According to r2SCAN meta-GGA, B_C at the C core of the Frank partial bounding an intrinsic stacking fault in SiC in P63mc (4H, 1/4[0001] Burgers vector, ⟨11-20⟩ line, (0001) fault, lowest core configuration found, one defect per 12.3 Å of dislocation line) has a nearest-neighbour distance of B in the bulk, charge state -1 of 1.91 Å and a Löwdin atomic charge on B in the bulk (q = -1) of -1.15 e.